{"compound": "InGaN2", "space_group": "R3m", "method": "DFT-PBE", "volume [Å³ per atom]": 14.1}
{"compound": "GeO₆SiSn", "space_group": "P2", "method": "DFT-PBEsol", "volume [Å³ per atom]": 17.3}
{"compound": "Ni3Si", "space_group": "Pm-3m", "system": "-1% biaxial strain in the (001) plane", "method": "AM05", "lowest optical phonon at the zone centre (negative if imaginary) [cm⁻¹]": 202.2}
{"compound": "HfO2", "system": "sheet", "method": "PBEsol+SOC", "hole mass (harmonic mean over directions) [m_e]": 2.309}
{"compound": "NaLaZr2O6", "space_group": "Imm2", "method": "DFT-r2SCAN", "calculated band gap [eV]": 4.27}
{"compound": "PbPt₃S₄", "space_group": "Pmmm", "method": "PET-OMAD-S (machine-learned potential)", "formation energy [eV per atom]": -0.34}
{"compound": "Ga₂InN₂Sb", "space_group": "P3m1", "method": "DFT (LDA)", "density of states within about 0.2 eV of the Fermi level [states/eV per atom]": 0.196}
{"compound": "AuMg₂Sn", "space_group": "F4̄3m", "method": "DFT-r2SCAN", "volume [Å³ per atom]": 20.6}